First-principles data

Within HISS+SOC, Sn2Ge3Se4Te [Cm] is found to have a calculated direct gap E_g,dir of 0.591 eV.

A neutral v_S center in ordered YTe₀.₅S₀.₅ [P6₃/mmc] (supercell size: 32 atoms) was studied in TM, where its electronic density of states near the Fermi level (within about 0.4 eV) equals 0.443 states/eV per atom.